Calculated properties

orthorhombic Er2Au [Pnma] was studied in r2SCAN, where its ΔEf equals -0.8 eV/atom. Within r2SCAN, Tm3Al4 [Immm] is found to have a ΔEf of -0.5 eV/atom. Within r2SCAN, tetragonal Nb4FeP [P4/mcc] is found to have a ΔEf of -0.4 eV/atom. Within HSE06+D3, Dy3Al5O12 [Ia-3d] is found to have a ΔEf of -3.5 eV/atom. monoclinic Ag12Zn12PdIn11Se36 [Cm] was studied in r2SCAN+rVV10, where its ΔEf equals -0.6 eV/atom. Within r2SCAN+rVV10, trigonal MnZrI6 [P-31c] is found to have a ΔEf of -1.0 eV/atom. Within r2SCAN, tetragonal Ca2TiPt7P3 [I-4m2] is found to have a ΔEf of -1.1 eV/atom. monoclinic CaLaMgTaO6 [Pc] was studied in r2SCAN, where its ΔEf equals -3.4 eV/atom. hexagonal PrPdIn [P-62m] was studied in r2SCAN, where its ΔEf equals -0.9 eV/atom. Within r2SCAN, orthorhombic Mg2HfTi2N5 [Immm] is found to have a ΔEf of -1.6 eV/atom. hexagonal CaZn2In [P6_3/mmc] was studied in r2SCAN, where its ΔEf equals -0.2 eV/atom. triclinic Cu7Zn4Si [P-1] was studied in r2SCAN, where its ΔEf equals -0.1 eV/atom. Within r2SCAN, monoclinic K2W2O7 [P2_1/c] is found to have a ΔEf of -2.4 eV/atom. hexagonal WC [P-6m2] was studied in r2SCAN+rVV10, where its ΔEf equals -0.2 eV/atom. When WC (P-6m2) is measured, the formation enthalpy is -9.1 kcal/mol (hexagonal). Within r2SCAN, rhombohedral ordered Sr0.8Ca0.2O [R-3m] is found to have a ΔEf of -3.0 eV/atom. Within r2SCAN, hexagonal Ti3Rh2In3 [P-62m] is found to have a ΔEf of -0.6 eV/atom.